Computed values

[DFT-PBEsol] monoclinic Pt2CoPdGe2Si2 (#6): mean distance between the cobalt site and the 6 closest atoms = 2.380 Å
[rev-vdW-DF2] monoclinic CoCl2 (#12) (remark: not the ground state): mean distance between the cobalt site and the 6 closest atoms = 2.415 Å